gaseous BH(NEtMe), name: (ethylmethylamido)hydridoboron | B2GP-PLYP-D3(BJ)//ωB97X-D3(BJ) (remark: not checked against measurements; the ion is at best metastable) | adiabatic electron affinity -0.20 eV | anion vertical detachment energy 0.06 eV